Computed values

HSE06 gives a neutral vacant vanadium site (next to 1 Cr, 4 Mn and 9 V) in V4CrMn (P4/mmm) (24-atom supercell, elemental reference states) (remark: doubtful: it includes the strain energy of another functional's geometry) a defect formation energy of 4.46 eV.
r2SCAN+D4 gives a neutral vacant Ga site (next to 1 Ga, 2 S and 1 Se) in ordered In0.5Ga0.5S0.25Se0.75 (Pm) (32-atom supercell, elemental reference states) (remark: doubtful: it includes the strain energy of another functional's geometry) a defect formation energy of 2.90 eV.
r2SCAN predicts that the neutral C self-interstitial in Hf4GeC2S (P-6m2) (32-atom supercell, elemental reference states) has a defect formation energy of 0.89 eV.
PBEsol gives the neutral N interstitial in cubic Laves phase YbIr2 (Ir-rich environment, 24 atoms per supercell) a defect formation energy of 0.54 eV.
PBEsol predicts that a neutral vacant Fe site (site 1 of 3) in Fe7Ni (I4/mmm) (Fe-rich environment, 32 atoms per supercell) has a defect formation energy of 1.74 eV.
LDA predicts that a neutral Al-on-Mo antisite defect in WMo2Al (Fm-3m) (32-atom supercell, elemental reference states) (remark: doubtful: it includes the strain energy of another functional's geometry) has a defect formation energy of -0.16 eV.
HSE06 gives a neutral Sc-on-Ir antisite defect (site 1 of 3) in Sc6Ir5Pt (Cmmm) (36-atom supercell, elemental reference states) (remark: doubtful: it includes the strain energy of another functional's geometry) a defect formation energy of 3.06 eV.
PBEsol gives a neutral B interstitial in Ni6InSn (P-6m2) (24-atom cell, from the pure elements) a defect formation energy of -0.64 eV.
PBEsol gives a neutral vacant As site (next to 3 Co, 1 Pd and 4 Ti) in Ti3Co2Pd2As4 (Pm) (33-atom supercell, elemental reference states) a defect formation energy of 3.94 eV.
HSE06 predicts that a neutral Al-on-In antisite defect in ordered In0.5Ga0.25Al0.25N (P-42m) (32-atom supercell, elemental reference states) has a defect formation energy of -2.99 eV.
PBEsol gives the neutral H interstitial in In7P5Sb2 (P1) (28-atom supercell, elemental reference states) (remark: doubtful) a defect formation energy of 1.26 eV.
vdW-DF gives the neutral F self-interstitial in CdZrF6 (Fm-3m) (32-atom supercell, elemental reference states) (remark: doubtful: it includes the strain energy of another functional's geometry) a defect formation energy of 0.69 eV.
PBEsol predicts that a neutral Se vacancy (next to 2 Cd and 2 Zn) in Cd2HgZn3Se6 (Cm) (36-atom cell, from the pure elements) has a defect formation energy of 2.56 eV.
HSE06+D3(BJ) gives the neutral Cu interstitial in MgSn3Zn2O6 (Cm) (24-atom supercell, elemental reference states) (remark: doubtful: it includes the strain energy of another functional's geometry) a defect formation energy of 2.71 eV.
PBEsol predicts that the neutral He interstitial in Ba2Ti2O5 (P4/mmm) (36-atom supercell, elemental reference states) has a defect formation energy of 1.15 eV.
LAK predicts that a neutral B interstitial in AlBN2 (P-4m2) (32-atom cell, from the pure elements) (remark: doubtful: it includes the strain energy of another functional's geometry) has a defect formation energy of 7.61 eV.
PBEsol gives a neutral I-on-Br antisite defect (5-fold site) in Rb2MoBr5I (I4mm) (36-atom supercell, elemental reference states) a defect formation energy of 0.46 eV.
PET-MAD-S 1.6 (machine-learned potential) gives a neutral Au-on-Cu antisite (next to 12 Cu) in AuCu7 (Fm-3m) (32-atom cell, Cu-rich) a defect formation energy of -0.36 eV.
HSE06 predicts that a neutral vacant Cl site (site 1 of 2) in Na2LiScCl6 (R3) (40-atom supercell, elemental reference states) (remark: doubtful: it includes the strain energy of another functional's geometry) has a defect formation energy of 4.20 eV.
r2SCAN predicts that a neutral Ni vacancy (site 3 of 3) in Fe2Pt3Ni3 (Pmmm) (32-atom cell, from the pure elements) has a defect formation energy of 1.35 eV.
r2SCAN gives the neutral Li interstitial in ordered In0.375Ga0.125Al0.5N (P3m1) (48-atom supercell, elemental reference states) a defect formation energy of 1.78 eV.
PBEsol predicts that a neutral Sc vacancy (site 1 of 2) in ScAlN2 (R3m) (32-atom cell, from the pure elements) (remark: doubtful) has a defect formation energy of 9.54 eV.
PBEsol predicts that a neutral vacant Ba site in Ba2Au3Sn4As (P-4m2) (30-atom supercell, elemental reference states) (remark: doubtful) has a defect formation energy of 3.59 eV.
mBEEF gives a neutral Rb interstitial in Rb2LiCdF6 (Fm-3m) (40-atom cell, from the pure elements) (remark: doubtful: it includes the strain energy of another functional's geometry) a defect formation energy of -1.18 eV.